Simulation summary

According to HSE, a K dopant on an In site (K$_\text{In}$) in cubic InP in F-43m has a distance between K and its nearest neighbor P in the 0 charge state of 2.94 angstrom, a K off-site displacement, q = 0 of 1.28 angstrom, a distance between K and its nearest neighbor P in the -1 charge state of 2.80 angstrom, a K off-site displacement, q = -1 of 1.03 angstrom, a distance between K and its nearest neighbor P in the -2 charge state of 2.85 angstrom and a K off-site displacement, q = -2 of 0.96 angstrom.